First-principles data

Calculations on a neutral Pt vacancy (site 1 of 3) in TiPt3SSe7 in Cm (24-atom cell, from the pure elements) with SCAN+rVV10 (remark: doubtful: it includes the strain energy of another functional's geometry) yield a ΔE_f of 3.5 eV.

Calculations on the point defect W(Cr) in CaCrNiAs2 in I-4m2 (sublattice concentration 1/5) with MACE-MPA-0 (machine-learned potential) yield a ΔE_sub of 0.8 eV.